Simulation summary

Crystal; Case; Functional; Remark; Thermodynamically stable charge state for all Fermi levels in the GaN gap [e]
oxygen on the nitrogen site near the Al2O3/GaN(0001) interface; 6.2 Å deep in GaN, interface 2, N-face (000-1) GaN/Al2O3; HSE06 hybrid DFT; "one site in one model; shallow levels aren't counted"; 1